Simulation summary

- Mg3VO4 (P2/c): HSE06 minimum first-shell distance around Mg 2.070 Å, longest Mg–neighbour distance in the first coordination sphere 2.124 Å
- isokite (CaMgPO4F): r2SCAN minimum first-shell distance around Mg 1.878 Å, longest Mg–neighbour distance in the first coordination sphere 2.125 Å
- BeMg3Te4 (Cm): r2SCAN minimum first-shell distance around Mg 2.749 Å, longest Mg–neighbour distance in the first coordination sphere 2.850 Å